Computed values

With r2SCAN+rVV10, we obtain for single Nb atom on S-deficient freestanding monolayer 1T-HfS2, one S atom removed from the top surface (at its adsorption site for approach from above) a Bader charge of Nb of 0.49 e, a Hirshfeld moment of Nb of 0.72 μB, a net spin moment of 1 μB, a shortest Nb-S distance of 2.41 Å and a shortest Nb-Hf distance of 2.88 Å.
Calculations on an α-In2Se3-type monolayer of AlGaSeTe2 with Te-Al-Se-Ga-Te stacking from the bottom (the polar form is the one with its fourfold metal below, in a form with sixfold metals and the middle anion off-centre, on its own relaxed lattice) with DFT-PBEsol (remark: not checked against measurements; the gap closes away from the polar form, so it's sensitive to the k-mesh; the polar form is unstable) yield an energy relative to the polar form of 0.29 meV per 5-atom cell.